When the reaction AsH3(g) + Cl* → AsH2* + HCl(g) (exchange with a surface group; the two bonds swap partners) at a surface Si atom on Cl-passivated Si(111) (1.15 nm² cell) is calculated with r2SCAN+rVV10, the As-Si distance at the transition state (a bond that the reaction forms) is 2.40 Å, the H-Cl distance at the transition state (a bond that the reaction forms) is 1.73 Å, the As-H distance at the transition state (a bond that the reaction breaks) is 1.60 Å, the Si-Cl distance at the transition state (a bond that the reaction breaks) is 3.33 Å and the lower bound on the transition state's imaginary frequency is 657 cm-1. When the reaction AsH2C(CH3)3(g) → AsHC(CH3)3* + H* (dissociative adsorption; AsHC(CH3)3 goes to the Si atom and H to the Ge atom) at the two atoms of one dimer (bare Si and bare Ge) on otherwise H-covered Si(001)-2×1 (2.36 nm² cell) is calculated with r2SCAN+rVV10, the As-Si distance at the transition state (a bond that the reaction forms) is 2.38 Å, the H-Ge distance at the transition state (a bond that the reaction forms) is 2.17 Å, the As-H distance at the transition state (a bond that the reaction breaks) is 1.64 Å and the lower bound on the transition state's imaginary frequency is 688 cm-1. When the reaction AsH3(g) → AsH2* + H* (dissociative adsorption; AsH2 goes to the Si atom and H to the Ge atom) at the two atoms of one dimer (bare Si and bare Ge) on adsorbate-free Si0.75Ge0.25(001)-(2×1) with its in-plane lattice constrained to that of Si (−1.0%) (2.36 nm² cell) is calculated with r2SCAN+rVV10 (remark: one random arrangement of the alloy), the As-Si distance at the transition state (a bond that the reaction forms) is 2.39 Å, the H-Ge distance at the transition state (a bond that the reaction forms) is 2.05 Å, the As-H distance at the transition state (a bond that the reaction breaks) is 1.68 Å and the lower bound on the transition state's imaginary frequency is 855 cm-1.